Simulation summary

H interstitial in amorphous In-Ga-Zn-O (In:Ga:Zn = 4:1:1), 174-atom sample no. 7
functional: HSE06 (relaxed in HSE06) + transition-state theory with r2SCAN prefactors
remark: a learned potential made the glass; the activation energy is too high, to judge by measurements; corrected for the glass's own relaxation
log10 D (cm²/s) at 100 °C, q = +1: -14.1
log10 D (cm²/s) at 200 °C, q = +1: -11.5
log10 D (cm²/s) at 300 °C, q = +1: -9.8
log10 D (cm²/s) at 400 °C, q = +1: -8.7

an O vacancy in amorphous InGaZnO4 of low density (5.53 g/cm³), 168-atom sample no. 3
functional: r2SCAN + transition-state theory
remark: a learned potential made the glass; not checked against measurements; corrected for the glass's own relaxation
log10 of the defect diffusion coefficient in cm²/s at 100 °C, with the Fermi level at the CBM and trapping at charge 0: -17.8
log10 of the defect diffusion coefficient in cm²/s at 200 °C, with the Fermi level at the CBM and trapping at charge 0: -14.4
log10 of the defect diffusion coefficient in cm²/s at 300 °C, with the Fermi level at the CBM and trapping at charge 0: -12.2
log10 of the defect diffusion coefficient in cm²/s at 400 °C, with the Fermi level at the CBM and trapping at charge 0: -10.7

H at an interstitial site in amorphous In-Mg oxide (In:Mg = 5:1 at. ratio), 145-atom sample no. 6
functional: HSE06 + transition-state theory with r2SCAN prefactors
remark: a learned potential made the glass; the activation energy is too high, to judge by measurements on In-Ga-Zn oxides
log10 D (cm²/s) at 100 °C, q = +1: -21.8
log10 D (cm²/s) at 200 °C, q = +1: -17.5
log10 D (cm²/s) at 300 °C, q = +1: -14.6
log10 D (cm²/s) at 400 °C, q = +1: -12.6

H at an interstitial site in amorphous Ga-Zn oxide (Ga:Zn = 1:2 at. ratio), mean over samples
functional: HSE06 (relaxed in HSE06) + transition-state theory with r2SCAN prefactors
remark: a learned potential made the glass; the activation energy is too high, to judge by measurements
log10 D (cm²/s) at 100 °C, q = +1: -18.9
log10 D (cm²/s) at 200 °C, q = +1: -15.2

vacant O site in amorphous In–Zn oxide (In:Zn = 5:1), 174-atom sample no. 2
functional: HISS + transition-state theory with r2SCAN prefactors
remark: a learned potential made the glass; not checked against measurements
log10 D (cm²/s) at 100 °C, q = +2: -15.6
log10 D (cm²/s) at 200 °C, q = +2: -12.4
log10 D (cm²/s) at 300 °C, q = +2: -10.4

an O vacancy in amorphous In-Ga oxide (In:Ga = 1:5), 180-atom sample no. 7
functional: HSE06 (relaxed in HSE06) + transition-state theory with r2SCAN prefactors
remark: a learned potential made the glass; not checked against measurements; the highest saddle's energy is only estimated
log10 D (cm²/s) at 100 °C, q = +2: -19.0
log10 D (cm²/s) at 200 °C, q = +2: -15.6

vacant O site in amorphous In–Ga oxide (In:Ga = 1:2), 180-atom sample no. 4
functional: HSE06 + transition-state theory with r2SCAN prefactors
remark: a learned potential made the glass; not checked against measurements; corrected for the glass's own relaxation
log10 D (cm²/s) at 100 °C, q = +2: -20.2
log10 D (cm²/s) at 200 °C, q = +2: -16.0
log10 D (cm²/s) at 300 °C, q = +2: -13.4
log10 D (cm²/s) at 400 °C, q = +2: -11.5

vacant O site in amorphous In–Ga oxide (In:Ga = 3:1), 180-atom sample no. 6
functional: r2SCAN + transition-state theory
remark: a learned potential made the glass; not checked against measurements; corrected for the glass's own relaxation
log10 D (cm²/s) at 100 °C, q = +2: -18.5
log10 D (cm²/s) at 200 °C, q = +2: -14.6
log10 D (cm²/s) at 300 °C, q = +2: -12.1
log10 D (cm²/s) at 400 °C, q = +2: -10.4

H at an interstitial site in amorphous In-Si oxide (In:Si = 14:1 at. ratio), 152-atom sample no. 6
functional: r2SCAN + transition-state theory
remark: a learned potential made the glass; the activation energy is too high, to judge by measurements on In-Ga-Zn oxides
log10 D (cm²/s) at 100 °C, q = +1: -19.6
log10 D (cm²/s) at 200 °C, q = +1: -15.8
log10 D (cm²/s) at 300 °C, q = +1: -13.3
log10 D (cm²/s) at 400 °C, q = +1: -11.5

H at an interstitial site in amorphous Ga-Zn oxide (Ga:Zn = 1:1 at. ratio), 162-atom sample no. 4
functional: HISS + transition-state theory with r2SCAN prefactors
remark: a learned potential made the glass; the activation energy is too high, to judge by measurements
log10 of the defect diffusion coefficient in cm²/s at 100 °C, with the Fermi level at the CBM and trapping at charge -1: -21.9
log10 of the defect diffusion coefficient in cm²/s at 200 °C, with the Fermi level at the CBM and trapping at charge -1: -17.6
log10 of the defect diffusion coefficient in cm²/s at 300 °C, with the Fermi level at the CBM and trapping at charge -1: -14.8
log10 of the defect diffusion coefficient in cm²/s at 400 °C, with the Fermi level at the CBM and trapping at charge -1: -12.8

H interstitial in amorphous In-Ga-Zn-O (In:Ga:Zn = 3:1:2), 168-atom sample no. 7
functional: HSE06 + transition-state theory with r2SCAN prefactors
remark: a learned potential made the glass; the activation energy is too high, to judge by measurements
log10 D (cm²/s) at 100 °C, q = +1: -18.3
log10 D (cm²/s) at 200 °C, q = +1: -14.6
log10 D (cm²/s) at 300 °C, q = +1: -12.2
log10 D (cm²/s) at 400 °C, q = +1: -10.4

H at an interstitial site in amorphous In-Si oxide (In:Si = 5:1 at. ratio), mean over samples
functional: HISS + transition-state theory with r2SCAN prefactors
remark: a learned potential made the glass; the activation energy is too high, to judge by measurements on In-Ga-Zn oxides
log10 of the defect diffusion coefficient in cm²/s at 100 °C, with the Fermi level at the CBM and trapping at charge -1: -20.3
log10 of the defect diffusion coefficient in cm²/s at 200 °C, with the Fermi level at the CBM and trapping at charge -1: -16.3
log10 of the defect diffusion coefficient in cm²/s at 300 °C, with the Fermi level at the CBM and trapping at charge -1: -13.7
log10 of the defect diffusion coefficient in cm²/s at 400 °C, with the Fermi level at the CBM and trapping at charge -1: -11.8

V_O defect in amorphous In-Ga-Zn oxide, In/Ga/Zn = 1/2/1, 171-atom sample no. 3
functional: HISS + transition-state theory with r2SCAN prefactors
remark: a learned potential made the glass; not checked against measurements; corrected for the glass's own relaxation
log10 D (cm²/s) at 100 °C, q = +2: -22.8
log10 D (cm²/s) at 200 °C, q = +2: -18.7
log10 D (cm²/s) at 300 °C, q = +2: -16.0
log10 D (cm²/s) at 400 °C, q = +2: -14.1

interstitial H in amorphous In-W-Zn oxide (In:W:Zn = 3:1:2), 155-atom sample no. 1
functional: r2SCAN + transition-state theory
remark: a learned potential made the glass; the activation energy is too high, to judge by measurements on In-Ga-Zn oxides
log10 of the defect diffusion coefficient in cm²/s at 100 °C, with the Fermi level at the CBM and trapping at charge -1: -15.8
log10 of the defect diffusion coefficient in cm²/s at 200 °C, with the Fermi level at the CBM and trapping at charge -1: -12.9
log10 of the defect diffusion coefficient in cm²/s at 300 °C, with the Fermi level at the CBM and trapping at charge -1: -11.0
log10 of the defect diffusion coefficient in cm²/s at 400 °C, with the Fermi level at the CBM and trapping at charge -1: -9.7

H at an interstitial site in amorphous Sn-Zn oxide (Sn:Zn = 1:1 at. ratio), 155-atom sample no. 2
functional: HISS + transition-state theory with r2SCAN prefactors
remark: a learned potential made the glass; the activation energy is too high, to judge by measurements on In-Ga-Zn oxides
log10 D (cm²/s) at 100 °C, q = +1: -17.8
log10 D (cm²/s) at 200 °C, q = +1: -14.4
log10 D (cm²/s) at 300 °C, q = +1: -12.2
log10 D (cm²/s) at 400 °C, q = +1: -10.7

interstitial H in amorphous In-Zn oxide (In:Zn = 1:2), mean over samples
functional: HSE06 + transition-state theory with r2SCAN prefactors
remark: a learned potential made the glass; the activation energy is too high, to judge by measurements
log10 D (cm²/s) at 100 °C, q = +1: -17.0
log10 D (cm²/s) at 200 °C, q = +1: -13.7
log10 D (cm²/s) at 300 °C, q = +1: -11.5
log10 D (cm²/s) at 400 °C, q = +1: -10.0

H interstitial in amorphous In-Hf-Zn-O (In:Hf:Zn = 3:1:2), 145-atom sample no. 1
functional: HISS + transition-state theory with r2SCAN prefactors
remark: a learned potential made the glass; the activation energy is too high, to judge by measurements on In-Ga-Zn oxides
log10 of the defect diffusion coefficient in cm²/s at 100 °C, with the Fermi level at the CBM and trapping at charge -1: -25.8
log10 of the defect diffusion coefficient in cm²/s at 200 °C, with the Fermi level at the CBM and trapping at charge -1: -20.6
log10 of the defect diffusion coefficient in cm²/s at 300 °C, with the Fermi level at the CBM and trapping at charge -1: -17.2
log10 of the defect diffusion coefficient in cm²/s at 400 °C, with the Fermi level at the CBM and trapping at charge -1: -14.7

interstitial H in amorphous In-Zn oxide (In:Zn = 1:3), 153-atom sample no. 4
functional: HSE06 + transition-state theory with r2SCAN prefactors
remark: a learned potential made the glass; the activation energy is too high, to judge by measurements
log10 D (cm²/s) at 100 °C, q = +1: -14.4

an O vacancy in amorphous In-Ga-Zn oxide (In:Ga:Zn = 2:1:1), 171-atom sample no. 7
functional: HISS + transition-state theory with r2SCAN prefactors
remark: a learned potential made the glass; not checked against measurements; corrected for the glass's own relaxation
log10 D (cm²/s) at 100 °C, q = +2: -21.4
log10 D (cm²/s) at 200 °C, q = +2: -17.0
log10 D (cm²/s) at 300 °C, q = +2: -14.1
log10 D (cm²/s) at 400 °C, q = +2: -12.2

V_O defect in amorphous In-Ga-Zn oxide, In/Ga/Zn = 1/1/4, 156-atom sample no. 5
functional: HISS + transition-state theory with r2SCAN prefactors
remark: a learned potential made the glass; not checked against measurements; corrected for the glass's own relaxation
log10 D (cm²/s) at 100 °C, q = +2: -21.8

H at an interstitial site in amorphous In-W oxide (In:W = 14:1 at. ratio), 156-atom sample no. 2
functional: HSE06 (relaxed in HSE06) + transition-state theory with r2SCAN prefactors
remark: a learned potential made the glass; the activation energy is too high, to judge by measurements on In-Ga-Zn oxides
log10 D (cm²/s) at 100 °C, q = +1: -14.4
log10 D (cm²/s) at 200 °C, q = +1: -11.6
log10 D (cm²/s) at 300 °C, q = +1: -9.8
log10 D (cm²/s) at 400 °C, q = +1: -8.5

interstitial H in amorphous In-Sn oxide (In:Sn = 9:1), mean over samples
functional: r2SCAN + transition-state theory
remark: a learned potential made the glass; the activation energy is too high, to judge by measurements on In-Ga-Zn oxides
log10 of the defect diffusion coefficient in cm²/s at 100 °C, with the Fermi level at the CBM and trapping at charge -1: -17.8
log10 of the defect diffusion coefficient in cm²/s at 200 °C, with the Fermi level at the CBM and trapping at charge -1: -14.5
log10 of the defect diffusion coefficient in cm²/s at 300 °C, with the Fermi level at the CBM and trapping at charge -1: -12.3
log10 of the defect diffusion coefficient in cm²/s at 400 °C, with the Fermi level at the CBM and trapping at charge -1: -10.8

interstitial H in amorphous In-Ga-Zn oxide (In:Ga:Zn = 5:1:6), 162-atom sample no. 2
functional: HISS + transition-state theory with r2SCAN prefactors
remark: a learned potential made the glass; the activation energy is too high, to judge by measurements
log10 D (cm²/s) at 100 °C, q = +1: -15.6
log10 D (cm²/s) at 200 °C, q = +1: -12.2
log10 D (cm²/s) at 300 °C, q = +1: -10.2
log10 D (cm²/s) at 400 °C, q = +1: -8.9

H interstitial in amorphous In-Ga-Zn-O (In:Ga:Zn = 2:1:2), mean over samples
functional: HSE06 (relaxed in HSE06) + transition-state theory with r2SCAN prefactors
remark: a learned potential made the glass; the activation energy is too high, to judge by measurements
log10 D (cm²/s) at 100 °C, q = +1: -17.9

H at an interstitial site in a-In₂O₃, 180-atom sample no. 7
functional: HSE06 (relaxed in HSE06) + transition-state theory with r2SCAN prefactors
remark: a learned potential made the glass; the activation energy is too high, to judge by measurements
log10 D (cm²/s) at 100 °C, q = +1: -17.2
log10 D (cm²/s) at 200 °C, q = +1: -14.0
log10 D (cm²/s) at 300 °C, q = +1: -12.0